1. RbNaCdO2, (001) film, about 7 Å thick (on the ordered crystal's own axes), with Tl for the outermost Rb: r²SCAN ionization potential 4.56 eV
2. ZrCuAl(11-20) slab (P-6m2), 4.2 Å film: r²SCAN average nearest-neighbor distance ⟨dNN⟩ 2.599 Å, vertical distance between the film's topmost and bottommost nuclei 2.631 Å, shortest interatomic distance 2.559 Å
3. Ca4Al6O13 (I-43m), Ti_Ca, 1 in 8: TASK total spin moment per cell 2 Bohr magnetons, largest single-site spin moment (m_max) 1.735 Bohr magnetons
4. SrLa3Zn2 (P4/mmm), Al_Zn, 1 in 8: r²SCAN substitution energy -0.18 eV